First-principles data

| Formula | Symmetry | System | Functional | Remark | Result |
|---|---|---|---|---|---|
| bare W(110) | - | reaction MoO2Cl2 → MoO2Cl* + Cl* at a full inhibitor layer of trimethoxy(propyl)silane (bound by Si(nPr)(OMe)3 → SiC5H13O2* + CH2O* + ½ H2; 2.0 per nm²), less one molecule per cell,, 1.48 nm² cell | rev-vdW-DF2//r2SCAN+rVV10 | not checked against measurements; the reference layer relaxed to a lower form | energy change of reaction from isolated reactants to adsorbed products -4.79 eV |
| clean GaAs(001)-c(4×4)β surface | - | reaction AsH3(g) → AsH2* + H* (dissociative adsorption) at the two atoms of one dimer (bare As and bare As), central member of a block of dimers, supercell area 1.28 nm² | r2SCAN+rVV10 | this method missed its lab check on barriers | activation barrier from the adsorbed state 1.67 eV; TS energy vs. separated reactants 1.40 eV; overall energy barrier (largest rise from any state to a later one) 1.67 eV |
| Al adatom on freestanding pristine h-BN monolayer, biaxially stretched by 6% | - | - | rev-vdW-DF2 on r2SCAN+rVV10 geometries | not checked against measurements | Eb for penetration through the sheet, from the landing site 2.84 eV |
| [MoO2(H2PO4)(OH)(H2O)2] species in an aqueous medium | - | distorted octahedral, singlet, ligand bound by 1 phosphoryl O, protonated at phosphoryl O ×2; ligand, in any protonation state: phosphate | ωB97M-V/SMD//B3LYP-D4 with no outer waters | - | intrinsic atomic orbital (IAO) charge of the Mo atom 1.89 e; IAO fragment charge of the H2PO4 ligand -0.56 e; mean IAO partial charge per oxo oxygen -0.58 e; IAO charge per coordinated H2O (avg.) 0.10 e; OH ligand charge (IAO) -0.37 e; intrinsic atomic orbital (IAO) charge of the most positive hydrogen 0.448 e |
| surface reaction Me-amd(ads) + N2H4(ads) → HMe-amd(ads) + NH2NH(ads) on Ru(0001) | - | HMe-amd: N,N'-dimethylacetamidine, Me-amd: N,N'-dimethylacetamidinate | harmonic transition-state theory on r2SCAN+rVV10//rev-vdW-DF2 | the same calculation in rev-vdW-DF2 missed its lab check on barriers | log10 of the forward reaction rate per site in s⁻¹ at unit coverages and 200 °C 6.7; log10 of the forward reaction rate per site in s⁻¹ at unit coverages and 300 °C 7.5; log10 of the forward reaction rate per site in s⁻¹ at unit coverages and 400 °C 8.1; lg(k_rev/s⁻¹) at 300 °C, site-normalised, unit coverages 5.8 |
| MgF2(110) facet | - | reaction Mg(NMe2)* + F* + Ga(NMe2)3(g) → Mg(NMe2)2* + GaF(NMe2)2(g) at a top Mg atom (originally bonded to 5 F), surface unit cell of 1.58 nm² | HSE06-D3(BJ)//r2SCAN+rVV10 | not checked against measurements; a state may be metastable | energy of reaction for ligand uptake 1.99 eV |
| NiAl(110) (CsCl structure type) covered by a thin melt-quenched SiC overlayer | - | 43×10¹⁴ atoms/cm² in the layer, 2-sample average, 93 Å² lateral cell | r2SCAN | not checked against measurements; a learned potential made the layer | share of surface-reflected electrons that conserve k∥ 0.23; interband reflection fraction for electrons 0.14 |
| Si–Ge bond cleavage in SiH(GeH3)F-GeH3 (a cluster model of SiGe) by F⁻ in aqueous solution | - | 3 extra explicit H2O, [etchant] = 1 M, associative pathway | r2SCAN-D4/SMD//B3LYP-D4 | this method missed its lab check; ωB97M-V's barriers for Ge and SiGe are far above those from measured etch rates | activation free energy at 25 °C (largest rise from the reactants or any earlier minimum) 43.5 kJ/mol; lg(k/s⁻¹) per bond from Eyring theory at 25 °C and c(etchant) = 1 mol/L 5.2 |
| the gas-phase reaction CH3C(O)OH + Si(NH2)4 → NH3 + Si(NH2)3(OC(O)(CH3)) | - | second reactant: a molecular model of an amino group; surface modeled: silicon nitride | ωB97X-D3(BJ) | - | H–O bond distance (reacting bond, first reactant) 0.97 Å; Mayer bond order of the reacting H-O bond in the first reactant 0.95; separation between the Si and N atoms of the second reactant's reacting bond 1.72 Å; Si-N Mayer BO (reacting bond, reactant 2) 1.18; Hirshfeld charge on Si in the second reactant 0.46 e |
| β-Si3N4(0001) with 6.0 OH and 6.0 NH per nm² | - | reaction O-H* + HfCpCl3 → O-Hf(C5H5)Cl2* + HCl (HfCpCl3 = trichloro(cyclopentadienyl)hafnium), 1.50 nm² cell | r2SCAN+rVV10 | this method missed its lab check on barriers; the slab has a lower form | apparent activation energy relative to the separated reactants -0.08 eV |
| CH3CH2CH3* → CH3CH2CH2* + H* on the Si-terminated (10-11) surface of hexagonal MoSi2 | - | - | rev-vdW-DF2 | not checked against measurements | reaction energy at infinite separation of the adsorbed species -0.28 eV |
| aqueous half-reaction [Mn(OH)(H2O)5]²⁺ + H⁺ + e⁻ ⇌ [Mn(H2O)6]²⁺ | - | - | ωB97M-V/C-PCM//B3LYP-D4 with no outer waters | the same calculation in ωB97M-V/SMD missed its lab check | standard reduction potential on the SHE scale 1.93 V |
| amorphous Ta2O5 surface bearing 4.7 OH groups per nm² | - | reaction MoCl5 → MoCl4* + Cl* at a full inhibitor layer of acetic acid (bound by AcOH + OH* → C2H3O2* + H2O; 3.9 per nm²), less one molecule per cell,, 1.27 nm² surface unit cell | rev-vdW-DF2//r2SCAN+rVV10 | not checked against measurements; one patch of a glass that a learned potential made; the slab has a lower form | apparent activation energy relative to the separated reactants -0.49 eV; Ea from the adsorbed state 0.91 eV |
| reaction Ti(SiH3)4(g) + e⁻ → Ti(SiH3)3⁺(g, rearranged) + SiH3(g) + 2e⁻ | - | - | PBE0-D3(BJ)//ωB97X-D3(BJ) | not checked against measurements | thermodynamic energy threshold E_thr at 0 K 7.11 eV |
| Al3Ta | I4/mmm | Ta antisite on the Al site (Ta_Al), 2b sublattice of Al, Strukturbericht D0_22 | RPBE + defect scattering theory | not checked against measurements; only the initial slope, as a whole at.% may add far less; may not be converged with the cell's size; spin-orbit coupling would change it | direction-averaged residual resistivity per atomic percent in the dilute limit 85.0 μΩ cm per at.% |
| ClF3 on hydroxylated α-cristobalite SiO2(101) with 4.9 Q3 silanols per nm² | - | coverage 0.61 per nm², reacted: split into OHF2Cl (with OH from the surface, unbound) and F (on Si), 1 Cl-F bond opened | HSE06-D3//r2SCAN+rVV10 | the same calculation in r2SCAN+rVV10 missed its lab check; other products may be lower | adsorption energy with surface reaction, referenced to the gas-phase molecule (exothermic negative) -1.01 eV |
| InGaZnO4 (space group R3m) doped with 3.1×10²¹ cm⁻³ W on 25% of the In sites | - | crystal with separate Ga and Zn layers, neutral dopants in a periodic supercell, undoped r2SCAN lattice parameters, without SOC | HSE06 on r2SCAN geometries | this method missed its lab check; dopant states pin the Fermi level, so the carrier count is an estimate | EF − EV 3.492 eV; upward shift of the absorption onset energy 0.498 eV |
| indium-doped wurtzite AlN (16.7% of cation sites) | - | (0001) film, εxx = εyy = -3%, single SQS cell (Al40In8N48) | LDA | not checked against measurements | longitudinal acoustic velocity along c (open circuit) 10.04 km s⁻¹ |
| bare Mo(110) surface | - | surface Mo atom (bonded to 10 Mo, and to 2 C of the adsorbate; 0.2 Å above the adsorbate-free surface's top heavy atom; one of 2 alike) beside intact adsorbed tricarbonyl(1,3-cyclohexadiene)ruthenium, coverage = 0.89/nm2 | r2SCAN on r2SCAN+rVV10 geometries | - | ground-state q_Bader(Mo) 0.47 e; Bader atomic charge q(Mo) in the core-hole final state, hole charge counted 0.01 e |
| α-AlF3(11-20) slab | - | reaction Al* + 3 F* + Hacac(g) → Al vacancy + AlF2(acac)(g) + HF(g) at a top Al atom (originally bonded to 5 F), surface unit cell of 1.39 nm² | RPBE//r2SCAN+rVV10 | r2SCAN+rVV10 missed its lab check on which materials etch | overall reaction energy, normalized per atom removed 1.35 eV |
| clean, atomically flat fcc Ir(221) | - | (1×1) surface cell | PBEsol + Boltzmann transport | the same calculation in r2SCAN missed its lab check | diffuse scattering fraction 1 - p (0 for specular scattering) 0.729; Δρ·d per surface, thick-film limit, averaged over current directions 4.68 μΩ cm nm; (ρ_film − ρ0)·t/2 for a thick film with two identical surfaces, j ∥ [1-10] 3.54 μΩ cm nm; (ρ_film − ρ0)·t/2 for a thick film with two identical surfaces, j ∥ [11-4] 5.81 μΩ cm nm; drift-momentum loss fraction 1 − p on electron scattering, as calculated before relaxation (specular = 0) 0.707; excess resistivity × film thickness per surface, thick-film limit, assuming completely diffuse surface scattering 6.41 μΩ cm nm |
| the gas-phase dissociative electron attachment e⁻ + InH(NMe3) → InH⁻ + NMe3 | - | - | ωB97M-V//ωB97X-D3(BJ) | not checked against measurements | thermodynamic energy threshold E_thr at 0 K 0.26 eV |
| RuCp2 adsorbed on bare RuAl(110) | - | coverage 1.00 per nm², reacted: split into RuC10H9 (on Al and Ru) and H (on Ru), 2 Ru-C and 1 C-H bonds opened | rev-vdW-DF2 | the same calculation in r2SCAN+rVV10 missed its lab check; other products may be lower | adsorption energy with surface reaction, referenced to the gas-phase molecule (exothermic negative) -2.16 eV |
| SiH2(NEt2)2 adsorbed on hydroxylated hexagonal La2O3(0001), with 10.0 OH per nm² | - | intact molecule, surface coverage 0.83 nm^-2 | HSE06-D3//r2SCAN+rVV10 | not checked against measurements; one of several forms of this termination; the surface is metastable, as it has a lower form; a bond of the surface opens | adsorption energy, defined as E(adsorbate/surface) − E(surface) − E(free adsorbate) -1.71 eV |